With PBEsol, we obtain for tetragonal ordered InAs$_{0.5}$P$_{0.5}$ [P4/mmm] (+0.75% shear deformation between [001] and [110]) a density of states within about 0.2 eV of the Fermi level of 0.569 states/eV per atom.

Calculations on SrPb3Zr2S4Te4 [Amm2] (on the lattice of Ba3SrZr2S4Te4) with HSE06 (remark: doubtful: a control may not isolate what it is meant to, or may not be quite as described) yield a calculated band gap of 0.93 eV.